First-principles data

Formula  Space group  Theory  Result
monoclinic Tl₅Cu₁₄Se₁₀  C2/m, #12  r²SCAN  Im ε_inter at ħω = 0.5 eV 3.4; Im ε_inter at ħω = 0.75 eV 2.2; Im ε_inter at ħω = 1 eV 3.3; Im ε_inter at ħω = 1.25 eV 4.9; Im ε_inter at ħω = 1.5 eV 6.3; Im ε_inter at ħω = 2 eV 9.7
orthorhombic CaEuAu₂Ge₂  Imm2, #44  r²SCAN  magnitude of the Eu quadrupole coupling constant 62.1 MHz; highest Eu NQR frequency 18.6 MHz; principal component of the electric field gradient at the germanium site 6.90 ×10²¹ V/m²; (Vxx − Vyy)/Vzz at the Ge site 0.12; magnitude of the Ge quadrupole coupling constant 32.7 MHz; highest Ge NQR frequency 5.45 MHz
tetragonal Y₂MnCuC  P4/mmm, #123  r²SCAN  ⟨q_Bader⟩(Y) 1.66 e; ⟨q_Bader⟩(Mn) 0.22 e; ⟨q_Bader⟩(Cu) -1.49 e; ⟨q_Bader⟩(C) -2.04 e
Ti5Ga  P-62m  r²SCAN  B0 122 GPa
monoclinic W₂Pd₃Pt₄  C2/m, #12  r²SCAN  principal component of the electric field gradient at the tungsten site 6.64 ×10²¹ V/m²; (Vxx − Vyy)/Vzz at the W site 0.42
RbTl2InBr4  P2/m  HSE06  computed direct band gap 2.52 eV; computed electronic band gap Eg with SOC included 2.35 eV; computed lowest direct bandgap including spin-orbit interaction 2.35 eV
monoclinic NaBaNbS₄  P2₁/c, #14  r2SCAN+rVV10  minimum niobium–sulfur bond distance d_min 2.26 Å; minimum sodium–sulfur bond distance d_min 2.87 Å; minimum barium–sulfur bond distance d_min 3.14 Å
monoclinic Cu₂As₂Se₅  C2/m, #12  r2SCAN+rVV10  elastic modulus c44 27.5 GPa; elastic modulus c55 8.3 GPa; elastic modulus c66 9.9 GPa; elastic modulus c15 -1.9 GPa; elastic modulus c25 -0.7 GPa; elastic modulus c35 -7.8 GPa
trigonal ZnBeTe₂  P3m1, #156  r2SCAN+rVV10  average volume per atom 25.2 Å³ per atom
Sr3Rh7Ga2  R-3m  r²SCAN  elastic modulus c11 199 GPa; elastic modulus c12 87.1 GPa; elastic modulus c13 81.1 GPa; elastic modulus c33 229 GPa; elastic modulus c44 47.4 GPa; elastic modulus c14 7.2 GPa
monoclinic La₈Ga₂Sn  C2/m, #12  r²SCAN  La 5d PDOS at EF (states/eV/La atom) 0.86; La 4f PDOS at EF (states/eV/La atom) 0.11; Ga 4s PDOS at EF (states/eV/Ga atom) 0.030; Ga 4p PDOS at EF (states/eV/Ga atom) 0.26; Sn 5s PDOS at EF (states/eV/Sn atom) 0.023; Sn 5p PDOS at EF (states/eV/Sn atom) 0.17
tetragonal BaRh₂B₂N  I4/mmm, #139  r²SCAN  Im ε_inter at ħω = 3 eV 15; Im ε_inter at ħω = 5 eV 5.6
tetragonal Ca₅Ga  P4/mmm, #123  r²SCAN  avg. Bader vol. (Ca) 34.0 Å^3; avg. Bader vol. (Ga) 48.1 Å^3
tetragonal Sr₅Zn₄In  P4/mmm, #123  r²SCAN  N(EF) 0.67 per eV per atom
C11H9F2NO3  P21  r2SCAN+rVV10 shifted to the HSE06 gap  RI at 589 nm (vibration direction 37° from a) 1.62; refractive index along the b axis at 589 nm 1.72; refractive index n for 589 nm light polarised at 27° to the c axis 1.74
tetragonal Hf₂Rh₅GaB₂  P4/mbm, #127  r²SCAN  N(EF) 0.38 per eV per atom
tetragonal AgInGa₅  P4/mmm, #123  r²SCAN  formation energy from the elements 0.11 eV/atom
tetragonal Sr₂NF  I4₁/amd, #141  r²SCAN  energy separation between the two highest valence bands 0.00 eV
cubic Ir₂CuGe  Fm3̄m, #225  r²SCAN  avg. Bader vol. (Ir) 16.6 Å^3; avg. Bader vol. (Cu) 9.4 Å^3; avg. Bader vol. (Ge) 10.7 Å^3
tetragonal La₂Ni₄InSi₃  P4̄m2, #115  r²SCAN  spectral extent of optical hyperbolicity 0.00 eV; ⟨ε2^inter⟩ (800–2500 nm) 27
hexagonal Ca₃BiN  P6₃/mmc, #194  r2SCAN+rVV10 shifted to the HSE06 gap  computed optical absorption onset relative to Eg 0.14 eV; optical absorption edge at 10 μm⁻¹ (direct transitions only) 2.13 eV; α at 589 nm (direct transitions only) 9.8 per μm; ideal solar conversion efficiency of a 0.5 micron thick PV cell without phonon-assisted absorption 26.9 %
trigonal Cs₃LuSb₂O₆  P3̄m1, #164  r²SCAN  principal component of the electric field gradient at the lutetium site 4.15 ×10²¹ V/m²; (Vxx − Vyy)/Vzz at the Lu site 0.00; magnitude of the Lu quadrupole coupling constant 351 MHz; highest Lu NQR frequency 75.1 MHz; principal component of the electric field gradient at the antimony site -28.8 ×10²¹ V/m²; (Vxx − Vyy)/Vzz at the Sb site 0.00
KPt3AlO8  Cm  r2SCAN+SOC  valence-band spin splitting 34 meV; conduction-band spin splitting Δc 88 meV
trigonal LiSrRuF₆  P312, #149  r²SCAN  electron effective mass for density of states calculations 17 m₀; effective DOS Nc (T = 300 K) 1.8e+21 cm^-3; ΔE to next CB (same spin) 1.81 eV; ΔE from CBM to opposite-spin CBM 1.56 eV; density of states effective mass of holes 28 m₀; valence band effective density of states Nv at room temperature 3.6e+21 cm^-3